Calculated properties

- CsNCO [R3m, no. 160]: r²SCAN calculated band gap 4.64 eV
- P2S2Se [Immm]: mBEEF density of states within about 0.4 eV of the Fermi level 0.284 states/eV per atom